Calculated properties

- InGaZnO₄ in the amorphous state, Ga atom (neighbours O at 1.83, 1.83 and 1.88 Å; H at 1.55 Å; nearest metal Zn at 2.90 Å; 1.55 Å from the defect) at an O vacancy holding one H (charge -1; as H on metal; the missing O was bonded to 1 In, 1 Ga and 2 Zn; nearest metals Ga at 2.0 Å, In at 2.1 Å, Zn at 2.3 Å, Zn at 2.4 Å and In at 3.6 Å): DFT (r2SCAN) (remark: such values missed their lab check; a learned potential made the glass; it may ionize in a larger cell; metals trap two of the electrons, and in HSE06 such forms are almost never as stable as charge +1) gallium-71 quadrupolar coupling C_Q -26.9 MHz, electric field gradient asymmetry parameter 0.08